## gaseous Co(SiCl3)(CO)2, name: dicarbonyl(trichlorosilyl)cobalt
ωB97M-V//ωB97X-D3(BJ) results
remark: a ground state's spin is unsure
singlet–triplet electronic energy gap (E<sub>S</sub> − E<sub>T</sub>): 0.10 eV

## gaseous MoOCl(NH2), name: amidochlorooxomolybdenum
PBE0-D3(BJ)//ωB97X-D3(BJ) results
remark: the singlet is spin-contaminated, so the true gap may differ much; a ground state's spin is unsure
singlet–triplet electronic energy gap (E<sub>S</sub> − E<sub>T</sub>): 0.17 eV

## gaseous WSCl2, name: dichlorosulfidotungsten
PBE0-D3(BJ)//ωB97X-D3(BJ) results
remark: the singlet is spin-contaminated, so the true gap may differ much; a ground state's spin is unsure
singlet–triplet electronic energy gap (E<sub>S</sub> − E<sub>T</sub>): 0.15 eV

## gaseous WBr4, name: tungsten tetrabromide
B2GP-PLYP-D3(BJ)//ωB97X-D3(BJ) results
remark: the singlet is spin-contaminated, so the true gap is probably about twice this
singlet–triplet electronic energy gap (E<sub>S</sub> − E<sub>T</sub>): 0.32 eV

## gaseous ZrH2Cl⁻, triplet, anion of: chlorodihydridozirconium
ωB97M-V//ωB97X-D3(BJ) results
remark: the singlet is spin-contaminated, so the true gap may differ much; a ground state's spin is unsure
singlet–triplet electronic energy gap (E<sub>S</sub> − E<sub>T</sub>): 0.11 eV

## gaseous Ni(MeCp)(OH), name: hydroxo(methylcyclopentadienyl)nickel
ωB97M-V//ωB97X-D3(BJ) results
remark: the singlet is spin-contaminated, so the true gap is probably about twice this
singlet–triplet electronic energy gap (E<sub>S</sub> − E<sub>T</sub>): 0.50 eV

## gaseous RhClBr⁺, triplet, cation of: bromochlororhodium
B2GP-PLYP-D3(BJ)//ωB97X-D3(BJ) results
remark: the singlet is spin-contaminated, so the true gap is probably about twice this; a ground state's spin is unsure; spin-contaminated
singlet–triplet electronic energy gap (E<sub>S</sub> − E<sub>T</sub>): 0.27 eV

## gaseous Mo(NtBu)Br⁻, triplet, anion of: bromo(tert-butylimido)molybdenum
PBE0-D3(BJ)//ωB97X-D3(BJ) results
remark: the singlet is spin-contaminated, so the true gap is probably about twice this
singlet–triplet electronic energy gap (E<sub>S</sub> − E<sub>T</sub>): 0.29 eV

## gaseous Mo(NtBu)F⁺, triplet, cation of: (tert-butylimido)fluoromolybdenum
r2SCAN-D4//ωB97X-D3(BJ) results
remark: the singlet is spin-contaminated, so the true gap is probably about twice this
singlet–triplet electronic energy gap (E<sub>S</sub> − E<sub>T</sub>): 0.30 eV

## gaseous VO2⁻, triplet, anion of: vanadium dioxide
ωB97M-V//ωB97X-D3(BJ) results
remark: the singlet is spin-contaminated, so the true gap is probably about twice this
singlet–triplet electronic energy gap (E<sub>S</sub> − E<sub>T</sub>): 0.24 eV

## gaseous RhF(NH2)⁺, triplet, cation of: amidofluororhodium
PBE0-D3(BJ)//ωB97X-D3(BJ) results
remark: the singlet is spin-contaminated, so the true gap may differ much; a ground state's spin is unsure
singlet–triplet electronic energy gap (E<sub>S</sub> − E<sub>T</sub>): 0.08 eV

## gaseous Ti(OtBu)⁻, triplet, anion of: (tert-butoxo)titanium
ωB97M-V//ωB97X-D3(BJ) results
remark: the singlet is spin-contaminated, so the true gap is probably about twice this
singlet–triplet electronic energy gap (E<sub>S</sub> − E<sub>T</sub>): 0.40 eV

## gaseous WHF4⁻, triplet, anion of: tetrafluorohydridotungsten
ωB97M-V//ωB97X-D3(BJ) results
remark: the singlet is spin-contaminated, so the true gap is probably about twice this
singlet–triplet electronic energy gap (E<sub>S</sub> − E<sub>T</sub>): 0.38 eV

## gaseous Sn(OH)⁻, triplet, anion of: hydroxotin
PBE0-D3(BJ)//ωB97X-D3(BJ) results
remark: the singlet is spin-contaminated, so the true gap is probably about twice this
singlet–triplet electronic energy gap (E<sub>S</sub> − E<sub>T</sub>): 0.20 eV

## gaseous MoCp(NH2)2⁺, triplet, cation of: diamido(cyclopentadienyl)molybdenum
B2GP-PLYP-D3(BJ)//ωB97X-D3(BJ) results
remark: a ground state's spin is unsure
singlet–triplet electronic energy gap (E<sub>S</sub> − E<sub>T</sub>): 0.15 eV

## gaseous Mo(NtBu)(NH2)⁻, triplet, anion of: amido(tert-butylimido)molybdenum
PBE0-D3(BJ)//ωB97X-D3(BJ) results
remark: the singlet is spin-contaminated, so the true gap is probably about twice this
singlet–triplet electronic energy gap (E<sub>S</sub> − E<sub>T</sub>): 0.30 eV